DFT results

clean W(110) vs. a-Si₃N₄, σ(NH₂) = 4.3 nm⁻², σ(NH) = 4.3 nm⁻², initial uptake of bis(ethylbenzene)molybdenum after the inhibitor acetylacetone (enol) (100 Pa; a full layer wherever it stays), precursor supplied at 10 Pa; transition-state theory on r2SCAN+rVV10 (no better than guessing on published processes) (remark: this method missed its lab check on sticking probabilities; first steps on ideal surfaces, not a film's selectivity; one patch of a glass that a learned potential made; the slab has a lower form; this approach missed its lab check on selectivity; uptake on Si3N4 is rough; uptake on W(110) may be too high); base-10 logarithm of the uptake rate on W(110) relative to Si₃N₄ at 150 °C: 2.3; base-10 logarithm of the uptake rate on W(110) relative to Si₃N₄ at 250 °C: 1.9; base-10 logarithm of the uptake rate on W(110) relative to Si₃N₄ at 350 °C: 1.6
wurtzite gallium mononitride, Ge_N, net spin moment: 3 μB for charge +2, 2 μB for charge +1, metastable defect configuration for charge +1; HISS (remark: from an extrapolated curve; such barriers missed their lab check, and real ones can be far lower); classical barrier to electron trapping by the defect in charge state +2, from configuration-coordinate curves: 1.91 eV